DFT results

compound; space group; system; functional; result
WMnCaO₆; No. 149; -; HSE06; maximum local spin moment 2.946 Bohr magnetons
Hf₂ZrBaO₇; No. 5; in the BaZrTi₂O₇ lattice; HSE06; theoretical direct band gap 5.739 eV